Simulation summary

ωB97M-V//ωB97X-D3(BJ) run on dissociative electron attachment to gas-phase RuH2F yielding F⁻ and RuH2 (remark: not checked against measurements; a species has a lower, rearranged form) finished: thermochemical threshold energy at 0 K = 0.86 eV
PBE0-D3(BJ)//ωB97X-D3(BJ) run on gas-phase ion-pair formation e⁻ + Al(tBu)Cl2 → AlCl2⁻ + tBu⁺ + e⁻ (remark: not checked against measurements) finished: thermochemical threshold energy at 0 K = 7.32 eV
PBE0-D3(BJ)//ωB97X-D3(BJ) run on gas-phase CO⁺ formation via e⁻ + FeF2(CO)4 → FeF2(CO)3 + CO⁺ + 2e⁻ (remark: not checked against measurements; a ground state's spin is unsure) finished: thermochemical threshold energy at 0 K = 14.08 eV
r2SCAN-D4//ωB97X-D3(BJ) run on dissociative ionization of gaseous BH3(PH3) to BH3⁺ + PH3 + 2e⁻ by electron impact (remark: not checked against measurements) finished: thermochemical threshold energy at 0 K = 12.83 eV
ωB97M-V//ωB97X-D3(BJ) run on gas-phase DEA reaction MgHCl + e⁻ → MgCl⁻ + H (remark: not checked against measurements) finished: thermochemical threshold energy at 0 K = 1.42 eV
PBE0-D3(BJ)//ωB97X-D3(BJ) run on dissociative (e,2e) reaction of gas-phase MoCl2I leading to neutral MoClI and the Cl⁺ ion (remark: not checked against measurements) finished: thermochemical threshold energy at 0 K = 16.88 eV
CCSD(T)//ωB97X-D3(BJ) run on SeO(OH)⁺ + OH⁻ channel in the electron-impact ion-pair dissociation of gas-phase SeO(OH)2 (remark: not checked against measurements) finished: thermochemical threshold energy at 0 K = 10.06 eV
PBE0-D3(BJ)//ωB97X-D3(BJ) run on process CrO(g) + e⁻ → Cr(g) + O⁺(g) + 2e⁻ (remark: not checked against measurements) finished: thermochemical threshold energy at 0 K = 17.96 eV